Within r²SCAN (on a learned potential's structures, which DFT didn't relax again where its forces were small, with any size correction from that potential's own relaxations), rhombohedral LaAlO3 (R-3c) (ion: H, by: interstitial, directions: 1) is found to have a hydrogen interstitial migration energy along the most favorable pathway of 0.25 eV. Ca5MgO6 (P-3m1) (ion: H, by: interstitial, directions: 1) was studied in r²SCAN (on a learned potential's structures, which DFT didn't relax again where its forces were small, with any size correction from that potential's own relaxations), where its hydrogen interstitial migration energy along the most favorable pathway equals 0.3 eV. Within r²SCAN+U (on a learned potential's structures, which DFT didn't relax again where its forces were small, with any size correction from that potential's own relaxations), MgMnO2 (R-3m) (ion: H, by: interstitial, directions: 1) is found to have a hydrogen interstitial migration energy along the most favorable pathway of 0.26 eV. MnSO4 (Cmcm) (ion: H, by: interstitial, directions: 1) was studied in r²SCAN+U (on a learned potential's structures, which DFT didn't relax again where its forces were small, with any size correction from that potential's own relaxations), where its hydrogen interstitial migration energy along the most favorable pathway equals 0.18 eV. Al3VO6 (Pna21) was studied in r²SCAN+U (on a learned potential's structures, which DFT didn't relax again where its forces were small, with any size correction from that potential's own relaxations), where its hydrogen interstitial migration energy along the most favorable pathway equals 1.23 eV. Within r²SCAN (on a learned potential's structures, which DFT didn't relax again where its forces were small, with any size correction from that potential's own relaxations), CaMgO2 (R-3m) (ion: H, by: interstitial, directions: 1) (remark: here with no correction for the supercell's size) is found to have a hydrogen interstitial migration energy along the most favorable pathway of 0.22 eV.